First-principles data

| Crystal | Symmetry | System | Theory | Remark | Result |
|---|---|---|---|---|---|
| B7P2As3Sb2 | R3m | - | PET-OMAD-S+D3(BJ) (machine-learned potential) | - | G_Hill 95.96 GPa; Hill-averaged Young's modulus 232.7 GPa; elastic stiffness coefficient c11 274.5 GPa; elastic stiffness coefficient c12 68.94 GPa; elastic stiffness coefficient c13 55.30 GPa; elastic stiffness coefficient c33 306.6 GPa |
| Sr3Ca5N4F4 | Cm | - | PET-MAD-S 1.6 (machine-learned potential) | - | ΔHf -2.19 eV per atom |
| BaAuZn2 | R-3m | - | DFT-r2SCAN | doubtful | electrical resistivity at 300 K 93.4 μΩ-cm |
| MgCd4O5 | I-4 | ε_[001] = -0.75%, uniaxial | PBEsol0+SOC | - | average volume per atom 14.8 A^3/atom |
| Ti2CuB2 | Cmmm | - | DFT-r2SCAN | without LO-TO splitting | highest Γ-point phonon frequency 854 cm⁻¹ |
| Sc6PdAuIn4 | I4/mmm | - | DFT-r2SCAN | - | D_calc 6.736 g cm⁻³; mean NN distance 2.992 Å; mean distance between the palladium site and the 8 closest atoms 2.878 Å |
| Fr2CaCl4 | I4/mmm | - | PBE0 | - | theoretical minimum direct energy gap 6.871 eV |
| SrAg2In | F-43m | - | PET-OMAD-S (machine-learned potential) | - | ΔHf -0.11 eV per atom |
| MgCo5 | P-62m | - | PET-OMat-S (machine-learned potential) | - | G_Hill 45.08 GPa; Hill-averaged Young's modulus 119.4 GPa; elastic stiffness coefficient c11 141.5 GPa; elastic stiffness coefficient c12 78.35 GPa; elastic stiffness coefficient c13 86.42 GPa; elastic stiffness coefficient c33 284.6 GPa |
| Zn6STe5 | C222 | - | r2SCAN+rVV10 | - | me* 0.13 m0 |
| LiLa2NbO6 | P2_1/c | shear strain of +1.5% between the [001] and [010] directions | DFT-HSE06 | without LO-TO splitting | highest Γ-point phonon frequency 733 cm⁻¹ |
| In4NSbPAs | Cm | ε_[010] = +1.5%, uniaxial | DFT-HSE06 | - | average volume per atom 25.4 A^3/atom |
| W2N | P6_3/mmc | (0001) plane strained biaxially by +1.6%, remaining dimensions unchanged | MS2 | - | D(E) averaged from about 0.2 eV below to about 0.2 eV above EF 0.654 states/eV per atom |
| GeBiTe2Se | C2 | - | HSE06+D3(BJ) | - | theoretical bandgap energy 0.43 eV |
| ZrTiSi2O8 | I-4m2 | - | rigid-ion Morse (force field) | - | average volume per atom 10.6 A^3/atom |
| Ca4As2BrI | R-3m | shear strain of +1.5% between the [11-20] and [1-100] directions | DFT-r2SCAN | - | static dielectric constant ε0 12.3 |